Relaxed structures from a DFT study of interstitial H in amorphous In-Al-Zn oxide (In:Al:Zn = 3:1:2)

They can include metastable forms and reference structures, such as a clean host or a free molecule. Learned potentials proposed many of the starting structures, and made any amorphous part.

A periodic cell (Al11HIn33O88Zn22, charge +1), relaxed in HSE06:
155
Lattice="12.6124 0 0 0 12.6124 0 0 0 12.6124" pbc="T T T"
O 6.776 1.538 0.035
In 0.965 2.841 0.162
Al 8.607 4.805 0.241
O 0.632 0.775 0.28
O 10.202 5.513 0.332
In 9.047 8.032 0.3
Al 6.151 12.499 0.34
Zn 3.346 11.097 0.454
O 4.871 9.879 0.554
O 9.421 10.085 0.777
Zn 1.422 8.161 0.934
O 4.511 0.039 0.973
O 12.007 7.83 1.001
O 1.75 10.087 1.011
In 11.564 9.989 1.345
In 2.859 5.076 1.388
O 2.659 2.828 1.506
O 0.678 4.505 1.459
O 7.116 11.729 1.61
O 7.91 4.187 1.724
Zn 6.984 2.434 1.83
In 11.702 5.808 1.801
In 9.171 12.143 1.845
O 4.907 5.498 1.852
In 6.846 6.228 2.033
O 2.424 7.099 2.135
O 11.273 12.032 2.084
Zn 0.472 0.366 2.153
O 8.74 7.24 2.152
In 3.763 1.364 2.428
In 5.796 10.253 2.371
Zn 4.093 7.801 2.689
O 6.023 8.181 2.691
O 8.606 1.561 2.793
Zn 2.066 10.378 2.919
O 2.233 12.354 2.927
O 5.505 2.626 3.04
O 10.755 4.473 3.121
Zn 1.189 3.453 3.246
Zn 9.091 3.607 3.19
O 10.476 9.283 3.21
O 0.215 10.106 3.291
O 3.827 9.77 3.482
O 0.515 1.707 3.563
O 2.68 4.651 3.588
Al 9.286 8.078 3.561
O 0.009 6.471 3.712
In 4.771 4.741 3.808
Zn 11.361 11.386 3.944
O 6.762 5.768 4.061
O 9.288 11.857 4.122
In 12.089 8.461 4.349
O 6.007 10.988 4.351
Al 8.829 0.942 4.453
O 3.848 1.251 4.525
In 2.078 6.488 4.503
O 4.209 6.833 4.495
O 8.059 8.78 4.617
O 10.163 7.103 4.804
In 6.142 7.699 4.841
In 11.368 5.247 4.908
Zn 7.856 10.763 4.922
In 2.156 0.175 4.984
O 8.314 3.795 5.031
Al 4.475 10.361 5.03
In 5.692 1.902 5.116
O 10.124 1.907 5.214
O 0.328 3.837 5.329
In 12.191 1.833 5.411
O 1.226 8.179 5.444
O 12.396 12.257 5.421
O 7.457 0.914 5.525
O 5.557 4.04 5.599
Al 7.162 4.966 5.666
O 3.299 11.239 6.009
O 5.161 9.134 6.14
Al 9.404 3.191 6.247
O 11.265 9.193 6.344
O 2.388 5.62 6.425
O 7.296 6.709 6.358
In 9.239 8.152 6.41
O 1.537 1.551 6.491
O 10.447 4.544 6.596
Zn 11.572 11.05 6.72
In 1.731 3.73 6.938
O 8.242 10.039 6.937
O 5.513 1.889 7.266
In 0.524 8.563 7.353
O 7.333 4.541 7.542
Zn 5.207 3.961 7.573
Zn 7.245 1.227 7.711
O 11.763 1.665 7.7
O 9.001 2.224 7.677
In 3.397 6.82 7.731
O 10.108 12.045 7.662
In 6.252 9.764 7.759
O 0.666 10.749 7.859
In 0.751 0.256 8.014
Zn 10.764 5.714 8.145
O 5.149 5.927 8.121
Al 6.877 6.348 8.089
O 2.525 8.638 8.088
In 2.989 10.628 8.073
Al 10.209 1.078 8.245
O 12.475 6.784 8.181
O 9.544 7.211 8.161
Al 8.749 11.14 8.215
Zn 3.996 1.483 8.325
O 3.401 3.376 8.272
O 7.212 11.94 8.444
O 2.75 0.018 8.596
O 0.648 4.081 8.715
O 6.896 8.1 8.69
O 4.909 10.426 9.209
In 8.329 3.916 9.342
Al 0.676 5.749 9.333
O 10.4 4.278 9.455
O 2.416 6.051 9.451
In 12.04 2.709 9.661
O 7.366 2.048 9.773
O 7.559 5.912 9.764
O 9.234 10.349 9.756
Zn 5.766 12.18 9.801
In 8.632 7.898 9.879
O 0.391 0.707 10.028
O 10.281 1.157 9.998
H 10.175 10.263 9.956
O 4.596 1.028 10.247
In 3.198 4.197 10.282
O 5.257 4.133 10.667
In 2.479 0.608 10.763
O 12.503 5.781 10.871
Zn 5.808 2.35 11.002
O 4.712 7.622 10.993
O 2.184 2.612 11.083
In 5.927 5.995 11.132
Zn 2.799 7.161 11.134
O 10.184 7.886 11.219
O 2.705 11.274 11.214
In 5.571 9.47 11.275
In 8.657 1.609 11.373
Zn 10.97 4.689 11.36
O 1.294 8.282 11.513
O 7.587 8.878 11.512
O 6.575 11.54 11.489
O 8.65 3.666 11.551
Zn 12.058 7.532 11.551
Zn 1.14 10.244 11.634
In 11.632 0.194 11.678
O 11.764 2.885 11.705
Zn 8.479 10.769 11.783
O 11.927 10.748 11.936
O 3.015 5.421 11.998
O 9.52 0.055 12.377
O 7.449 6.166 12.589

A periodic cell (Al11HIn33O88Zn22, charge -1), relaxed in r2SCAN:
155
Lattice="12.6124 0 0 0 12.6124 0 0 0 12.6124" pbc="T T T"
O 9.659 0.366 0.018
O 6.654 1.522 0.057
In 1.006 2.82 0.229
Al 8.613 4.779 0.216
O 10.223 5.477 0.283
In 8.835 8.081 0.266
Al 6.016 12.482 0.344
O 0.648 0.767 0.444
Zn 3.199 11.062 0.435
O 4.599 9.699 0.639
O 9.63 10.03 0.615
Zn 1.478 8.17 0.855
O 12.075 7.788 0.977
O 1.502 10.142 0.98
O 4.406 12.534 1.1
O 2.814 2.837 1.344
In 2.829 5.066 1.402
In 11.776 9.957 1.368
O 0.655 4.465 1.53
O 7.011 11.644 1.543
O 7.88 4.189 1.696
In 9.104 11.892 1.68
Zn 6.929 2.436 1.838
O 4.862 5.573 1.84
In 11.684 5.82 1.786
In 6.846 6.186 2.008
O 2.397 7.124 2.117
O 8.747 7.211 2.126
O 11.249 11.895 2.167
Zn 0.315 0.359 2.338
In 5.625 10.289 2.381
In 3.649 1.337 2.482
Zn 4.142 7.729 2.522
O 6.037 8.194 2.644
O 8.52 1.707 2.824
Zn 2.028 10.415 2.936
O 5.442 2.665 3.054
Zn 9.083 3.59 3.148
O 10.722 4.498 3.111
O 2.104 12.387 3.084
O 10.461 9.21 3.194
O 0.229 10.004 3.342
Zn 1.02 3.576 3.37
O 3.738 9.748 3.525
O 0.363 1.813 3.612
O 2.653 4.635 3.586
Al 9.258 8.023 3.556
O 0.016 6.455 3.714
In 4.757 4.716 3.798
O 8.937 11.832 3.844
Zn 11.002 11.035 3.926
O 6.765 5.719 4.031
Al 8.773 0.921 4.368
O 4.215 6.826 4.401
In 12.101 8.396 4.405
O 5.907 10.959 4.391
O 3.914 1.136 4.547
In 2.103 6.533 4.51
O 8.026 8.747 4.591
O 10.107 7.057 4.811
In 6.115 7.681 4.794
In 11.312 5.259 4.923
Zn 7.754 10.734 4.927
O 8.353 3.761 5.029
In 5.711 1.903 5.124
Al 4.401 10.294 5.092
In 2.218 0.175 5.202
O 10.153 1.712 5.298
O 0.358 3.986 5.335
O 1.207 8.156 5.544
O 7.484 0.933 5.561
In 12.318 1.96 5.59
O 5.559 4.042 5.622
Al 7.181 4.926 5.643
Zn 10.875 11.905 6.031
O 0.195 12.43 5.989
O 3.307 11.182 6.141
Al 9.408 3.089 6.244
O 5.139 9.046 6.151
H 11.104 9.898 6.242
O 7.283 6.663 6.306
O 2.568 5.684 6.408
In 9.096 8.088 6.424
O 1.736 1.818 6.548
O 11.218 8.946 6.476
O 10.479 4.426 6.607
In 1.884 3.844 6.941
O 8.226 10.077 6.873
O 5.489 1.87 7.276
O 7.378 4.511 7.525
In 0.592 8.611 7.498
Zn 5.3 3.942 7.629
Zn 7.227 1.182 7.719
O 8.96 2.253 7.74
O 10.001 12.183 7.725
O 11.761 1.705 7.81
In 3.559 6.833 7.79
In 6.227 9.804 7.755
In 0.589 0.008 8.057
Zn 10.787 5.642 8.143
Al 7.005 6.317 8.078
O 9.414 7.012 8.115
O 2.643 8.583 8.117
Zn 3.868 1.534 8.224
O 5.267 5.885 8.248
O 12.429 6.819 8.233
In 2.984 10.613 8.26
Al 8.739 11.106 8.261
Al 10.185 1.171 8.39
O 3.508 3.474 8.365
O 0.812 10.532 8.367
O 7.162 11.921 8.439
O 2.659 0.078 8.561
O 0.671 4.173 8.636
O 6.922 8.085 8.572
O 4.887 10.452 9.207
Al 0.686 5.791 9.344
In 8.37 3.876 9.355
O 10.465 4.206 9.453
O 2.426 6.08 9.452
O 9.215 10.128 9.599
In 12.301 2.72 9.682
O 7.285 2.036 9.794
O 7.648 5.893 9.761
In 8.655 8.037 9.79
Zn 5.691 12.252 9.767
O 0.356 0.646 10.067
O 10.201 1.133 10.114
O 4.516 1.134 10.212
In 3.225 4.251 10.355
In 2.461 0.643 10.698
O 1.99 2.673 10.948
O 5.25 4.25 10.885
O 12.482 5.737 10.879
O 4.63 7.685 10.923
Zn 5.744 2.425 11.002
In 6.02 6.181 11.046
Zn 2.768 7.208 11.108
O 2.663 11.277 11.174
Zn 10.954 4.584 11.341
O 10.201 8.083 11.251
In 5.512 9.539 11.347
Zn 10.163 10.202 11.255
In 8.544 1.542 11.424
O 1.231 8.324 11.442
Zn 1.053 10.269 11.39
O 8.665 3.625 11.543
O 7.363 8.547 11.453
O 6.152 11.55 11.49
Zn 12.02 7.451 11.58
O 11.806 2.807 11.72
In 11.61 0.438 11.785
O 11.877 10.875 11.825
O 2.79 5.471 12.022
O 7.476 6.138 12.589

A periodic cell (Al11HIn33O88Zn22, charge -1), relaxed in HSE06:
155
Lattice="12.6124 0 0 0 12.6124 0 0 0 12.6124" pbc="T T T"
O 6.681 1.506 0.04
In 1.018 2.818 0.234
Al 8.607 4.806 0.232
O 10.21 5.516 0.303
In 8.869 8.078 0.27
Al 6.035 12.471 0.329
Zn 3.228 11.085 0.445
O 0.59 0.799 0.476
O 4.618 9.715 0.648
O 9.659 10.023 0.62
Zn 1.466 8.181 0.885
O 12.07 7.789 0.987
O 1.514 10.153 0.986
O 4.442 12.553 1.118
In 2.826 5.077 1.423
In 11.774 9.955 1.384
O 2.74 2.839 1.48
O 0.654 4.471 1.521
O 7.043 11.614 1.498
In 9.124 11.896 1.649
O 7.867 4.205 1.698
Zn 6.929 2.443 1.83
In 11.697 5.814 1.79
O 4.86 5.526 1.858
In 6.813 6.198 2.007
O 2.398 7.116 2.118
O 8.701 7.233 2.119
O 11.239 11.874 2.184
Zn 0.299 0.362 2.356
In 5.661 10.282 2.365
In 3.672 1.33 2.496
Zn 4.093 7.791 2.606
O 6.012 8.192 2.662
O 8.527 1.721 2.808
Zn 2.014 10.428 2.948
O 5.447 2.657 3.057
Zn 9.071 3.605 3.148
O 10.717 4.506 3.099
O 2.111 12.389 3.094
O 10.454 9.174 3.201
O 0.225 9.955 3.318
Zn 1.068 3.542 3.351
O 3.743 9.751 3.509
O 0.378 1.8 3.642
O 2.653 4.656 3.612
Al 9.242 8 3.56
O 0.005 6.443 3.724
In 4.751 4.725 3.807
O 8.92 11.846 3.809
Zn 10.938 11.004 3.934
O 6.753 5.738 4.036
Al 8.776 0.931 4.348
O 5.916 10.984 4.343
O 4.199 6.827 4.435
In 12.094 8.376 4.394
In 2.089 6.507 4.547
O 3.911 1.155 4.557
O 8.022 8.74 4.593
O 10.08 7.027 4.808
In 6.106 7.68 4.798
In 11.306 5.237 4.909
Zn 7.76 10.73 4.906
O 8.347 3.787 5.029
In 5.712 1.917 5.113
Al 4.421 10.322 5.054
In 2.21 0.205 5.191
O 10.145 1.744 5.271
O 0.345 3.972 5.353
O 7.479 0.947 5.529
O 1.185 8.129 5.54
In 12.3 1.959 5.588
O 5.56 4.049 5.612
Al 7.173 4.941 5.646
O 0.208 12.455 5.995
O 5.168 9.09 6.112
O 3.31 11.198 6.088
Zn 10.917 11.856 6.063
Al 9.401 3.102 6.231
H 11.089 9.836 6.222
O 7.267 6.677 6.313
O 2.537 5.659 6.438
In 9.088 8.071 6.413
O 11.214 8.896 6.466
O 1.733 1.819 6.566
O 10.471 4.439 6.602
O 8.214 10.058 6.876
In 1.846 3.832 6.976
O 5.499 1.882 7.257
O 7.375 4.527 7.526
In 0.591 8.593 7.486
Zn 5.288 3.95 7.617
Zn 7.228 1.17 7.683
O 8.95 2.252 7.716
In 6.227 9.781 7.746
O 9.991 12.167 7.736
O 11.734 1.697 7.776
In 3.524 6.798 7.813
In 0.617 0.034 8.048
Zn 10.778 5.668 8.133
Al 6.99 6.323 8.084
O 9.4 7.035 8.122
O 2.643 8.567 8.076
Zn 3.877 1.54 8.204
O 5.253 5.893 8.234
O 12.448 6.804 8.242
In 2.985 10.599 8.166
O 0.83 10.539 8.278
Al 8.729 11.09 8.256
Al 10.163 1.162 8.359
O 3.497 3.477 8.372
O 7.167 11.922 8.428
O 2.677 0.058 8.539
O 6.908 8.084 8.595
O 0.681 4.138 8.704
O 4.863 10.441 9.143
In 8.367 3.893 9.349
Al 0.679 5.774 9.371
O 10.446 4.234 9.451
O 2.419 6.064 9.481
In 12.163 2.722 9.646
O 9.211 10.128 9.598
Zn 5.676 12.198 9.747
O 7.335 2.066 9.807
O 7.633 5.891 9.762
In 8.647 8.05 9.794
O 0.38 0.704 10.039
O 10.239 1.204 10.086
O 4.548 1.115 10.161
In 3.224 4.233 10.37
In 2.495 0.646 10.653
O 5.248 4.229 10.872
O 12.464 5.755 10.89
Zn 5.76 2.401 10.974
In 6.014 6.139 11.049
O 4.661 7.667 10.968
O 2.138 2.629 11.076
Zn 2.783 7.187 11.136
O 10.203 8.088 11.243
O 2.654 11.323 11.214
Zn 10.177 10.198 11.253
In 8.583 1.586 11.43
Zn 10.949 4.598 11.367
In 5.545 9.504 11.389
O 1.255 8.323 11.467
O 7.408 8.573 11.475
Zn 1.078 10.272 11.454
O 6.115 11.52 11.483
O 8.702 3.655 11.559
Zn 12.032 7.472 11.589
O 11.841 2.837 11.701
In 11.641 0.444 11.764
O 11.887 10.893 11.814
O 2.81 5.448 12.04
O 9.679 0.352 12.583
O 7.448 6.14 12.593

A periodic cell (Al11HIn33O88Zn22, charge -1), relaxed in r2SCAN:
155
Lattice="12.6124 0 0 0 12.6124 0 0 0 12.6124" pbc="T T T"
In 0.97 2.897 0.151
Al 8.569 4.748 0.217
O 0.689 0.802 0.28
O 10.171 5.431 0.296
In 8.723 8.101 0.251
Al 6.175 12.508 0.305
O 9.515 10.07 0.622
O 4.5 9.888 0.739
Zn 3.201 11.414 0.759
O 4.608 0.204 0.974
O 11.912 7.69 1.014
Zn 1.297 8.028 0.976
In 11.546 9.893 1.326
O 1.074 9.96 1.276
O 2.682 2.877 1.448
In 2.813 5.079 1.422
O 0.605 4.447 1.548
O 7.102 11.684 1.578
O 7.885 4.147 1.713
In 9.162 12.071 1.733
Zn 6.962 2.393 1.804
O 4.869 5.461 1.809
In 11.603 5.738 1.813
In 6.808 6.182 2.01
Zn 0.475 0.266 2.14
O 8.718 7.249 2.114
O 2.393 7.106 2.177
O 11.306 11.884 2.152
In 3.744 1.423 2.401
In 5.723 10.283 2.364
O 2.376 12.252 2.4
O 5.99 8.181 2.639
Zn 4.046 7.877 2.691
O 8.55 1.551 2.786
O 5.512 2.659 3.043
Zn 1.949 10.417 3.034
O 10.69 4.415 3.143
Zn 9.032 3.539 3.192
O 10.576 9.232 3.203
Zn 1.118 3.404 3.297
Al 9.315 8.041 3.524
O 0.528 1.588 3.559
O 2.641 4.596 3.608
O 3.695 9.762 3.634
O 0.02 6.42 3.744
In 4.745 4.72 3.783
O 6.756 5.724 4.028
O 0.276 10.241 4.016
Zn 11.047 11.175 3.991
O 9.14 11.801 4.017
O 5.995 10.899 4.343
Al 8.789 0.898 4.421
O 4.21 6.801 4.436
O 3.855 1.288 4.49
In 2.093 6.453 4.541
In 12.084 8.335 4.502
O 8.094 8.76 4.559
O 10.13 7.028 4.756
In 6.178 7.666 4.798
In 11.347 5.193 4.921
O 8.239 3.743 5.028
Zn 7.811 10.722 4.978
In 5.716 1.928 5.116
Al 4.533 10.259 5.126
In 2.451 0.093 5.244
O 10.086 1.897 5.167
O 0.308 3.784 5.287
In 12.187 1.757 5.403
O 7.437 0.868 5.527
O 5.504 4.049 5.606
O 1.283 8.108 5.584
O 11.646 12.202 5.639
Al 7.125 4.945 5.663
Zn 0.668 10.981 5.728
O 5.168 8.948 6.146
Al 9.363 3.155 6.22
O 7.292 6.664 6.322
H 10.931 12.086 6.328
O 2.433 5.566 6.446
In 9.271 8.182 6.406
O 11.264 9.042 6.356
O 3.869 11.282 6.378
O 1.5 1.595 6.581
O 10.399 4.507 6.6
O 8.146 10.018 6.875
In 1.735 3.7 6.959
O 5.452 1.867 7.256
O 7.252 4.522 7.531
In 0.41 8.536 7.47
Zn 5.17 3.955 7.585
O 9.848 12.152 7.571
Zn 7.184 1.154 7.697
O 11.678 1.635 7.679
O 8.906 2.268 7.674
O 0.82 10.711 7.693
In 3.372 6.844 7.762
In 6.141 9.824 7.774
In 0.665 0.201 8.033
Zn 10.678 5.696 8.149
Al 6.854 6.356 8.059
O 9.432 7.15 8.145
Al 10.094 1.087 8.229
O 5.115 5.913 8.164
O 12.387 6.721 8.217
O 2.438 8.6 8.233
In 3.009 10.594 8.196
Al 8.679 11.086 8.208
O 3.413 3.377 8.335
Zn 3.955 1.461 8.368
O 7.066 11.877 8.401
O 6.772 8.091 8.62
O 2.679 0.013 8.701
O 0.605 4.074 8.698
In 8.259 3.9 9.318
O 4.818 10.393 9.321
O 10.359 4.238 9.428
Al 0.62 5.712 9.361
O 2.353 6.045 9.472
In 11.995 2.695 9.596
O 9.114 10.162 9.607
O 7.561 5.926 9.723
O 7.271 2.018 9.75
In 8.536 8.08 9.782
Zn 5.698 12.198 9.815
O 0.348 0.711 10.025
O 10.218 1.18 9.974
O 4.544 1.089 10.284
In 3.221 4.238 10.333
In 2.437 0.62 10.827
O 5.254 4.268 10.831
O 12.399 5.75 10.882
Zn 5.761 2.433 11.005
O 2.13 2.643 11.043
In 5.98 6.241 11.072
O 4.511 7.676 11.077
Zn 2.654 7.162 11.165
Zn 10.078 10.236 11.246
In 8.603 1.569 11.341
Zn 10.883 4.595 11.331
O 10.098 8.11 11.258
In 5.354 9.57 11.412
O 8.619 3.648 11.497
O 7.209 8.499 11.474
O 2.615 11.314 11.508
O 6.253 11.497 11.508
Zn 11.912 7.445 11.604
O 1.153 8.301 11.575
In 11.628 0.413 11.709
O 11.75 2.821 11.68
Zn 1.076 10.246 11.778
O 11.825 10.86 11.789
O 2.685 5.402 12.03
O 9.697 0.355 12.546
O 6.814 1.54 12.611
O 7.44 6.11 12.605

A periodic cell (Al11HIn33O88Zn22, charge -1), relaxed in HSE06:
155
Lattice="12.6124 0 0 0 12.6124 0 0 0 12.6124" pbc="T T T"
O 7.417 6.107 -0.001
In 0.968 2.893 0.151
Al 8.562 4.761 0.226
In 8.748 8.1 0.246
O 0.624 0.834 0.305
O 10.161 5.442 0.305
Al 6.191 12.497 0.301
O 9.534 10.062 0.614
O 4.535 9.909 0.728
Zn 3.238 11.437 0.748
O 4.645 0.215 1.002
O 11.902 7.68 1.021
Zn 1.28 8.031 1.002
In 11.532 9.891 1.34
O 1.037 9.956 1.292
In 2.813 5.078 1.433
O 2.636 2.869 1.519
O 0.605 4.452 1.527
O 7.132 11.66 1.552
O 7.878 4.15 1.712
In 9.174 12.089 1.722
Zn 6.953 2.396 1.803
O 4.869 5.431 1.821
In 11.61 5.729 1.807
In 6.787 6.191 2.01
Zn 0.459 0.279 2.149
O 8.684 7.274 2.108
O 2.399 7.096 2.171
O 11.287 11.87 2.162
In 5.751 10.272 2.349
In 3.744 1.413 2.409
O 2.372 12.258 2.37
O 5.969 8.18 2.656
O 8.553 1.554 2.78
Zn 4.013 7.906 2.75
O 5.5 2.65 3.047
Zn 1.93 10.449 3.042
O 10.687 4.427 3.131
Zn 9.032 3.542 3.186
O 10.572 9.215 3.207
Zn 1.145 3.383 3.273
Al 9.31 8.03 3.525
O 0.506 1.592 3.572
O 2.643 4.605 3.62
O 3.683 9.777 3.638
O 0.013 6.414 3.749
In 4.741 4.729 3.79
O 6.745 5.727 4.024
O 0.261 10.225 4.031
Zn 11.034 11.17 3.999
O 9.13 11.812 4.014
O 6 10.912 4.306
Al 8.788 0.907 4.415
O 3.866 1.255 4.487
O 4.199 6.797 4.458
In 12.075 8.324 4.503
In 2.082 6.433 4.56
O 8.097 8.748 4.566
O 10.126 7.022 4.754
In 6.175 7.657 4.8
In 11.345 5.179 4.907
O 8.249 3.761 5.026
Zn 7.812 10.71 4.962
In 5.708 1.933 5.106
Al 4.55 10.276 5.106
O 10.087 1.907 5.161
In 2.458 0.102 5.279
O 0.3 3.78 5.305
In 12.186 1.761 5.407
O 7.432 0.895 5.51
O 5.507 4.045 5.595
O 1.262 8.077 5.578
O 11.631 12.21 5.644
Al 7.122 4.946 5.661
Zn 0.656 10.999 5.727
O 5.208 8.978 6.117
Al 9.365 3.161 6.216
O 7.276 6.659 6.317
H 10.924 12.097 6.335
In 9.277 8.181 6.401
O 11.267 9.014 6.36
O 3.887 11.279 6.37
O 2.421 5.555 6.464
O 1.495 1.608 6.605
O 10.406 4.511 6.588
O 8.151 10.013 6.871
In 1.71 3.703 6.979
O 5.452 1.871 7.242
O 7.254 4.524 7.53
In 0.418 8.527 7.455
Zn 5.164 3.962 7.575
O 9.844 12.15 7.581
Zn 7.186 1.15 7.671
O 11.678 1.623 7.683
O 8.911 2.265 7.663
O 0.824 10.707 7.697
In 3.354 6.817 7.782
In 6.152 9.809 7.768
In 0.669 0.197 8.038
Zn 10.679 5.707 8.138
O 5.112 5.921 8.15
Al 6.853 6.354 8.055
O 9.413 7.149 8.134
Al 10.09 1.086 8.228
O 12.395 6.733 8.235
O 2.449 8.594 8.191
In 3.018 10.584 8.162
Al 8.677 11.08 8.203
O 3.404 3.384 8.343
Zn 3.954 1.471 8.355
O 7.067 11.871 8.388
O 6.778 8.087 8.619
O 0.606 4.074 8.724
O 2.683 12.61 8.684
In 8.263 3.909 9.312
O 4.818 10.368 9.298
O 10.348 4.248 9.42
Al 0.616 5.715 9.376
O 2.35 6.039 9.493
In 11.965 2.703 9.579
O 9.112 10.153 9.596
O 7.547 5.919 9.721
O 7.3 2.039 9.756
In 8.536 8.081 9.775
Zn 5.695 12.165 9.806
O 0.364 0.741 10.015
O 10.222 1.19 9.972
O 4.557 1.073 10.253
In 3.213 4.228 10.345
In 2.452 0.619 10.787
O 5.24 4.254 10.828
O 12.388 5.762 10.884
Zn 5.77 2.417 10.986
O 2.199 2.621 11.108
In 5.98 6.204 11.071
O 4.545 7.66 11.102
Zn 2.675 7.152 11.189
O 10.1 8.105 11.247
Zn 10.09 10.224 11.234
In 8.619 1.597 11.349
Zn 10.877 4.602 11.336
In 5.392 9.546 11.42
O 8.631 3.666 11.503
O 7.246 8.509 11.477
O 2.586 11.353 11.53
O 6.24 11.484 11.505
Zn 11.926 7.457 11.61
O 1.176 8.302 11.598
In 11.632 0.417 11.691
O 11.772 2.847 11.651
Zn 1.07 10.25 11.805
O 11.824 10.88 11.764
O 2.701 5.387 12.044
O 9.708 0.378 12.542
O 6.826 1.529 12.602
